DFT results

We ran r²SCAN on LaPtIn2 (space group Cmcm) and found that its main component Vzz of the EFG tensor at Pt is 13.5 ×10²¹ V/m² and its asymmetry parameter η of the Pt EFG tensor is 0.58. When Nd on Ge's site in Ge2TeSe (space group R3m) (site 3a at 0 0 0.17) is calculated with HSE (remark: 4f levels left out), the transition level ε(+1/−1) measured from the VBM is 0.12 eV, the transition level ε(+1/−1) measured down from the CBM is 0.34 eV, the transition level ε(−1/−3) measured from the VBM is 0.27 eV and the transition level ε(−1/−3) measured down from the CBM is 0.18 eV. We ran r²SCAN on the 193Ir Mössbauer spectrum of TaNb5Ir2 (space group P-4m2) and found that its iridium quadrupole splitting Δ is -0.33 mm/s, its main component Vzz of the EFG tensor at Ir is -2.05 ×10²¹ V/m² and its asymmetry parameter η of the Ir EFG tensor is 0.49. We ran HSE06+SOC on holes in SiAs4Te7 (space group P-3m1, No. 164) and found that its Seebeck coefficient (1e+18 cm⁻³ doping, 600 K) is -40 uV/K and its Seebeck coefficient (1e+19 cm⁻³ doping, 600 K) is 64 uV/K. We ran HSE06+SOC on electrons in LaAuSb2 (space group P4/nmm) and found that its Seebeck coefficient (1e+18 cm⁻³ doping, 900 K) is -25 uV/K, its Seebeck coefficient (1e+19 cm⁻³ doping, 900 K) is -25 uV/K and its Seebeck coefficient (1e+20 cm⁻³ doping, 900 K) is -24 uV/K. We ran r²SCAN on full-Heusler MnCo2Ge and found that its interband contribution to ε2 at 2 eV is 9.9. We ran r²SCAN on 6H-perovskite Ir2Ba3NaO9 and found that its main component Vzz of the EFG tensor at Ir is -14.8 ×10²¹ V/m² and its asymmetry parameter η of the Ir EFG tensor is 0.00. We ran r²SCAN on the 197Au Mössbauer spectrum of AuRh5Ti6 (space group Immm, No. 71) and found that its gold quadrupole splitting Δ is 0.85 mm/s, its main component Vzz of the EFG tensor at Au is 8.01 ×10²¹ V/m² and its asymmetry parameter η of the Au EFG tensor is 0.15. When Ir2MoTi3 (space group P4/mmm, No. 123) is calculated with r²SCAN, the main component Vzz of the EFG tensor at Ir is -19.5 ×10²¹ V/m² and the asymmetry parameter η of the Ir EFG tensor is 0.00. We ran r²SCAN on Pt2Pd3Fe3 (space group Pmmm, No. 47) and found that its main component Vzz of the EFG tensor at Pt is -5.79 ×10²¹ V/m² and its asymmetry parameter η of the Pt EFG tensor is 0.87. We ran r²SCAN on MgBa4SbO8 (space group Cmmm, No. 65) and found that its Curie transition temperature is 85 K, its mean-field transition temperature TMF is 168 K, its ΘCW is 168 K, its bandwidth of spin-wave excitations is 319 meV, its spin-wave stiffness is 418 meV Å² and its exchange stiffness A is 0.75 pJ/m. We ran r2SCAN+SOC on Mn2CrSi6 (space group C222, No. 21) and found that its orbital moment μL of Mn for b-axis magnetisation is 0.000 μB and its manganese orbital moment m_orb for S ∥ a is 0.003 μB.